When Co2Al5 in P63/mmc is calculated with r2SCAN+D4, the total magnetic moment per atom is 0.00 μ_B/atom.

When FeAl2O4 in Fd-3m is calculated with r2SCANh (remark: in its own antiferromagnetic order), the total magnetic moment per atom is 0.00 μ_B/atom.

When Heusler Pd2TiSn in Fm-3m is calculated with HSE06, the total magnetic moment per atom is 0.06 μ_B/atom.

We ran r2SCAN on cubic Eu3S4 in I-43d and found that its total magnetic moment per atom is 2.71 μ_B/atom.

In the lab, MnCr2S4 (Fd-3m) shows a saturation moment per atom of 0.171 μB (spinel, 1.5 K, extrapolated to zero field, magnetization). When thiospinel MnCr2S4 is calculated with optB88-vdW, the total magnetic moment per atom is 0.14 μ_B/atom.

When BaYb2CuO5 in Pnma is calculated with r2SCAN (remark: in its own antiferromagnetic order), the total magnetic moment per atom is 0.00 μ_B/atom.

We ran revPBE+D3 on monoclinic W10O29 in P2/m (remark: D3 may have made this false) and found that its total magnetic moment per atom is 0.00 μ_B/atom.

We ran revPBE on monoclinic FePS3 in C2/m (remark: in its own antiferromagnetic order) and found that its total magnetic moment per atom is 0.00 μ_B/atom.

When tetragonal URu2Si2 in I4/mmm is calculated with B3LYP, the total magnetic moment per atom is 0.54 μ_B/atom.

We ran PBE0 on ScNi2 in Fd-3m and found that its total magnetic moment per atom is 0.00 μ_B/atom.

When B2 LuPd is calculated with SCAN, the total magnetic moment per atom is 0.00 μ_B/atom.

When Eu2ZnGe2OS6 in P-421m is calculated with PBE (remark: in its own antiferromagnetic order), the total magnetic moment per atom is 0.00 μ_B/atom.